Simulation summary

Q: What does HSE06 with independent particles give for K3SmI6 (P21/c)?
A: The Abbe number from the HSE06 band structure is 19.9, the electronic contribution to the relative permittivity from HSE06 bands at the independent-particle level is 3.45 and the HSE06 absorption coefficient at 193 nm is 41.50 per μm.